DFT results

Formula, System, Theory, Remark, Onset energy of the oxygen K-edge NEXAFS spectrum at the 0.25 Mb level [eV], Normalized first moment of the O K-edge XAS spectrum over 528–548 eV [eV], Oxygen K-edge absorption peak energy (1st of 2 peaks) [eV], Energy of the 2nd of 2 peaks in the O K-edge XANES [eV]
amorphous InGaZnO₄, "O atom (neighbours Ga at 1.88 Å (which has 4 O), Ga at 1.95 Å (5 O), Zn at 2.03 Å (4 O), In at 2.14 Å (5 O)), quenched structure 8, no defects, broadening of 1 eV, energy axis shifted so the ZnO peak matches experiment", LAK with a full core hole on r2SCAN geometries, such values missed their lab check; a learned potential made the glass, 533.06, 538.82, 535.7, 541.9